When Li4Mn3SnO8 (C2/m) is calculated with hybrid DFT (HSE06), the calculated band gap with spin-orbit coupling is 2.10 eV. We ran hybrid DFT (HSE06) on Bi₃PdO₇ (C222₁) and found that its calculated band gap with spin-orbit coupling is 0.00 eV. We ran DFT (r2SCAN) on NaFeVTe₃ (P2₁/m) and found that its calculated band gap with spin-orbit coupling is 0.00 eV. We ran r²SCAN+rVV10 on BaCuSnP (P4/nmm) and found that its calculated band gap with spin-orbit coupling is 0.00 eV. When TaNi5Zn4 (P4/mmm) is calculated with DFT (r2SCAN), the calculated band gap with spin-orbit coupling is 0.00 eV. We ran hybrid DFT (HSE06) on Mg₉Sn₅ (R-3) and found that its calculated band gap with spin-orbit coupling is 0.00 eV. When AgTe2 (P63/mmc) is calculated with hybrid DFT (HSE06), the calculated band gap with spin-orbit coupling is 0.00 eV. When La₂Ni₄PdSb₃ (P-4m2) is calculated with DFT (r2SCAN), the calculated band gap with spin-orbit coupling is 0.00 eV. We ran DFT (r2SCAN) on Sr2Au6ZnSn (C2/m) and found that its calculated band gap with spin-orbit coupling is 0.00 eV. When Y₂UPuP₄ (P2/m) is calculated with DFT (r2SCAN), the calculated band gap with spin-orbit coupling is 0.00 eV. When Ca2PaRh2 (C2/c) is calculated with DFT (r2SCAN), the calculated band gap with spin-orbit coupling is 0.00 eV. When AcRuOsSi₂ (I-4m2) is calculated with DFT (r2SCAN), the calculated band gap with spin-orbit coupling is 0.00 eV. We ran r²SCAN+rVV10 on Ba₈BiSb₃Br₄ (R-3m) and found that its calculated band gap with spin-orbit coupling is 0.72 eV. We ran r²SCAN+rVV10 on Nb₅Te₈ (P312) and found that its calculated band gap with spin-orbit coupling is 0.00 eV. We ran r²SCAN+rVV10 on CsFeNpS3 (Cmcm) and found that its calculated band gap with spin-orbit coupling is 0.00 eV. When WRhPt₆ (I4/mmm) is calculated with DFT (r2SCAN), the calculated band gap with spin-orbit coupling is 0.00 eV.